Computed values

We ran r²SCAN+D3(BJ)-ATM+SOC on Ca2Rh [Fm-3m] and found that its density of states N(E) averaged over approximately EF ± 0.2 eV is 0.795 states/eV per atom and its Fermi-surface average of vF is 3.911 10⁵ m/s.

When the point defect V_{Bi} (q = 0) in Bi2Hf3MnSc3 [P-62m] (27-atom cell) is calculated with PBEsol+DMFT, the long-time d-shell moment in the paramagnet (maximum over sites) is 0.608 Bohr magnetons and the largest equal-time local magnetic moment of any d shell is 2.050 Bohr magnetons.

We ran PET-OMat-S (machine-learned potential) on the (010) surface of Cu5PtSc6 [Cmmm] (6.8 Å film) and found that its surface energy is 1.21 J/m2.

We ran GGA-PBEsol on the point defect Ag_{Pt} (q = 0) (site 4 of 4) in AgPt9Y2 [P4/mmm] (24-atom cell) and found that its density of states N(E) averaged over approximately EF ± 0.4 eV is 0.729 states/eV per atom.

We ran GGA-PBEsol on the (100) surface of In2Pd [Fddd] (8.2 Å film) and found that its work function Φ is 4.15 eV.

When the (100) surface of IrTa [Pmma] (20.6 Å film) is calculated with HSE, the work function Φ is 4.47 eV.

When a sheet of Bi5SbSe2Te7 [Cm] (1 layer) is calculated with r²SCAN+D3(BJ), the ΔHf is -0.23 eV atom⁻¹.

When BaInP [Pnma] is calculated with PET-OMat-S (machine-learned potential), the ΔHf is -0.76 eV atom⁻¹.